Calculated properties

elpasolite dicesium sodium yttrium hexachloride, holes | HSE06+SOC | Seebeck coefficient (1e+18 cm⁻³ doping, 600 K): 790 uV/K | Seebeck coefficient (1e+19 cm⁻³ doping, 600 K): 592 uV/K | Seebeck coefficient (1e+20 cm⁻³ doping, 600 K): 394 uV/K | Seebeck coefficient (1e+21 cm⁻³ doping, 600 K): 196 uV/K
aphthitalite (tripotassium sodium disulfate), holes | r2SCAN+SOC (remark: The holes are so heavy that they may hop rather than move in bands, which the calculation assumes) | Seebeck coefficient (1e+18 cm⁻³ doping, 600 K): 861 uV/K | Seebeck coefficient (1e+19 cm⁻³ doping, 600 K): 662 uV/K | Seebeck coefficient (1e+20 cm⁻³ doping, 600 K): 464 uV/K | Seebeck coefficient (1e+21 cm⁻³ doping, 600 K): 265 uV/K
Hf2O6Ti (space group P4_2/mnm), electrons | HSE06+SOC | Seebeck coefficient (1e+18 cm⁻³ doping, 600 K): -838 uV/K | Seebeck coefficient (1e+19 cm⁻³ doping, 600 K): -640 uV/K | Seebeck coefficient (1e+20 cm⁻³ doping, 600 K): -441 uV/K | Seebeck coefficient (1e+21 cm⁻³ doping, 600 K): -244 uV/K
In3GaN4 (space group Cm), electrons | HSE06+SOC | Seebeck coefficient (1e+18 cm⁻³ doping, 600 K): -295 uV/K | Seebeck coefficient (1e+19 cm⁻³ doping, 600 K): -126 uV/K
Ruddlesden-Popper distrontium titanate (space group I4/mmm), holes | r2SCAN+SOC | Seebeck coefficient (1e+18 cm⁻³ doping, 600 K): 788 uV/K | Seebeck coefficient (1e+19 cm⁻³ doping, 600 K): 589 uV/K | Seebeck coefficient (1e+20 cm⁻³ doping, 600 K): 393 uV/K | Seebeck coefficient (1e+21 cm⁻³ doping, 600 K): 210 uV/K
CuOPTh (space group P4/nmm), electrons | r2SCAN+SOC (remark: The undoped crystal's own electrons and holes change the coefficient by 10 μV/K or more up to 10²⁰ per cm³ at 300 K, up to 10²⁰ at 600 K and up to 10²⁰ at 900 K, and the second set's often at heavier doping and lower temperature too. Those values, of which some even have their sign reversed, hang on the overlap, and on giving electrons and holes the same relaxation time. r2SCAN can close a real gap) | Seebeck coefficient (1e+18 cm⁻³ doping, 600 K): -1 uV/K | Seebeck coefficient (1e+19 cm⁻³ doping, 600 K): -6 uV/K | Seebeck coefficient (1e+20 cm⁻³ doping, 600 K): -40 uV/K | Seebeck coefficient (1e+21 cm⁻³ doping, 600 K): -39 uV/K
SrCa5S6 (space group C2/m), holes | r2SCAN+SOC | Seebeck coefficient (1e+18 cm⁻³ doping, 600 K): 647 uV/K | Seebeck coefficient (1e+19 cm⁻³ doping, 600 K): 450 uV/K | Seebeck coefficient (1e+20 cm⁻³ doping, 600 K): 261 uV/K | Seebeck coefficient (1e+21 cm⁻³ doping, 600 K): 110 uV/K
Ba2Pd(AsO4)2 (space group C2/m), electrons | r2SCAN+SOC | Seebeck coefficient (1e+18 cm⁻³ doping, 600 K): -746 uV/K | Seebeck coefficient (1e+19 cm⁻³ doping, 600 K): -547 uV/K | Seebeck coefficient (1e+20 cm⁻³ doping, 600 K): -348 uV/K | Seebeck coefficient (1e+21 cm⁻³ doping, 600 K): -141 uV/K
tetragonal lithium indate, holes | r2SCAN+SOC | Seebeck coefficient (1e+18 cm⁻³ doping, 600 K): 770 uV/K | Seebeck coefficient (1e+19 cm⁻³ doping, 600 K): 572 uV/K | Seebeck coefficient (1e+20 cm⁻³ doping, 600 K): 375 uV/K | Seebeck coefficient (1e+21 cm⁻³ doping, 600 K): 191 uV/K
alpha-zirconium(II) iodide, electrons | HSE06+SOC | Seebeck coefficient (1e+18 cm⁻³ doping, 600 K): -497 uV/K | Seebeck coefficient (1e+19 cm⁻³ doping, 600 K): -512 uV/K | Seebeck coefficient (1e+20 cm⁻³ doping, 600 K): -319 uV/K | Seebeck coefficient (1e+21 cm⁻³ doping, 600 K): -128 uV/K
O20Sn9Ti (space group C2/m), holes | r2SCAN+SOC | Seebeck coefficient (1e+18 cm⁻³ doping, 600 K): 641 uV/K | Seebeck coefficient (1e+19 cm⁻³ doping, 600 K): 443 uV/K | Seebeck coefficient (1e+20 cm⁻³ doping, 600 K): 250 uV/K | Seebeck coefficient (1e+21 cm⁻³ doping, 600 K): 81 uV/K
Al10Ba3O20Pt (space group C2/m), electrons | r2SCAN+SOC (remark: The electrons are so heavy that they may hop rather than move in bands, which the calculation assumes) | Seebeck coefficient (1e+18 cm⁻³ doping, 600 K): -754 uV/K | Seebeck coefficient (1e+19 cm⁻³ doping, 600 K): -556 uV/K | Seebeck coefficient (1e+20 cm⁻³ doping, 600 K): -357 uV/K | Seebeck coefficient (1e+21 cm⁻³ doping, 600 K): -150 uV/K